We ran PBEsol+DMFT on tetragonal Fe7Co (I4/mmm, No. 139) and found that its largest local d moment surviving at long times in the paramagnet is 1.833 μ_B and its largest instantaneous d-shell magnetic moment is 2.361 μ_B.

We ran PBEsol+DMFT on the (100) tetragonal YVGe surface (P4/nmm, No. 129) (3.9 Å film) and found that its largest local d moment surviving at long times in the paramagnet is 1.303 μ_B, its largest instantaneous d-shell magnetic moment is 2.284 μ_B and its ratio of the quasiparticle effective mass to the band mass is 2.263.